Computed values

orthorhombic Sn$_{2}$IrCd in Cmcm | SOGGA | density of states within about 0.4 eV of the Fermi level: 0.318 states/eV per atom
trigonal In$_{2}$Ag$_{7}$Au$_{3}$ in P3m1 | SG4 | density of states within about 0.4 eV of the Fermi level: 0.326 states/eV per atom
hexagonal Pt$_{5}$Fe in P$\bar{6}$2m, Ni$_{Fe}$ center, 1 in 6 | DFT (PBEsol) | density of states within about 0.4 eV of the Fermi level: 1.185 states/eV per atom | spin polarisation near the Fermi level: -9.54 % | net spin moment of the cell: 26.74 μB | largest spin moment on one atom: 3.276 μB
orthorhombic AlCuTi in Amm2 | DFT (PBEsol) | density of states within about 0.4 eV of the Fermi level: 0.835 states/eV per atom | spin polarisation near the Fermi level: -3.06 % | largest spin moment on one atom: 0.888 μB
TaS$_{2}$, two-dimensional structure | DFT (r2SCAN) | density of states within about 0.4 eV of the Fermi level: 0.469 states/eV per atom
monoclinic Ti$_{3}$W$_{2}$Hf$_{3}$Si$_{8}$ in Pm, In$_{Si}$ center (site 8 of 8), 1 in 16 | vdW-DF2 (remark: doubtful: the cells may differ in a second way, such as a distortion that only some of them made, so their differences needn't come from the stated change) | density of states within about 0.4 eV of the Fermi level: 0.494 states/eV per atom
ZrTiIr2Co2Zn2 in P-4m2, Sc substituting for Ti, 1 in 4 | DFT (LDA) (remark: doubtful: the average over energy may be far from the value at the Fermi level itself, and can even change the other way) | density of states within about 0.4 eV of the Fermi level: 0.425 states/eV per atom
hexagonal Cu$_{2}$NiCo in P$\bar{6}$m2, Fe$_{Ni}$ center, 1 in 9 | SOGGA | density of states within about 0.4 eV of the Fermi level: 0.983 states/eV per atom | spin polarisation near the Fermi level: -50.48 % | largest spin moment on one atom: 2.725 μB
La2Ni2Zn in Immm | HSE12 | density of states within about 0.4 eV of the Fermi level: 0.494 states/eV per atom
orthorhombic Ru$_{3}$Co$_{2}$Ir$_{4}$ in Immm | DFT (PBEsol) | density of states within about 0.4 eV of the Fermi level: 1.050 states/eV per atom | energy of mixing from Ir4Co5 and Ir4Ru5 in the I4/mmm structure: 9.770 meV/atom
Cr3Au5 in Cmmm | DFT (LDA) (remark: not the ground state) | density of states within about 0.4 eV of the Fermi level: 0.928 states/eV per atom | spin polarisation near the Fermi level: 43.39 % | largest spin moment on one atom: 3.530 μB
Cr3Si-type PtNb$_{3}$ | hybrid DFT (HSE06) | density of states within about 0.4 eV of the Fermi level: 0.862 states/eV per atom